Computed values

Within DFT-HSE06, a neutral Y interstitial in Y6UO12 (space group R-3) (38-atom cell) (remark: doubtful) is found to have a computed largest gap near EF of 1.619 eV.